HfTaSe2Te2 (#8)
functional: HSE03
theoretical band gap: 0.0 eV

ordered GaP0.5Sb0.5 (#1), neutral Ga on the Sb site (site 1 of 2), pure-element reservoirs, 32-atom supercell
functional: DFT-PBEsol
energy of formation: 1.1 eV